Q: What does DFT (r2SCAN) give for wurtzite GaN with Yb on 4.17% of the cation sites (stress-free, one quasi-random Ga46Yb2N48 cell) (remark: not checked against measurements)?
A: The basal-plane static dielectric constant at fixed strain is 9.78 and the c-axis static dielectric constant, strain-clamped is 10.89.

Q: What does DFT (r2SCAN) give for wurtzite AlN with Ca on 16.7% of the cation sites and Zr on 16.7% of the cation sites ((0001) film at -3% biaxial strain, one quasi-random Al32Ca8Zr8N48 cell) (remark: not checked against measurements)?
A: The basal-plane static dielectric constant at fixed strain is 10.22 and the c-axis static dielectric constant, strain-clamped is 12.05.